First-principles data

Formula & Space group & Case & Functional & Result \\
\hline
Th3P4-type La$_{3}$Se$_{4}$(211) surface & - & Se termination above Se and La & r²SCAN+rVV10 & work function 3.86 eV \\
In2AsP & P-4m2 & neutral As vacancy, As-rich & r²SCAN+rVV10 & unrelaxed E$_{form}$ 3.03 eV; change in net magnetisation 0.9 Bohr magnetons \\